First-principles data

| Compound | Case | Theory | Remark | Result |
|---|---|---|---|---|
| α-cristobalite SiO₂(101) with a single-silanol density of 4.9 nm⁻² | band of the bend of OH bonded to Si (the highest in wavenumber of 3 such; one mode per cell) at the reacting site after the step O-H* + SiMe2(NMe2)2 → O-SiMe(NMe2)2* + CH4, computational cell 1.6 nm² in area | r2SCAN+rVV10 | such values missed their lab check in r2SCAN+rVV10; the product may have lower forms | harmonic vibrational frequency 1229 cm⁻¹; harmonic band position after H → D exchange 888 cm⁻¹ |
| clean Si(111)-2×2 with adatoms | band of the Si-Si stretch of SiH2 bonded to C and Si (mixed with the motion of the slab's own bonds; one mode per cell) at the reacting site after the step SiH3CH3(g) → SiH2CH3* + H* (at an adatom and the nearest rest atom (bare Si and bare Si)), computational cell 1.5 nm² in area | PBEsol | the product may have lower forms | harmonic vibrational frequency 438 cm⁻¹ |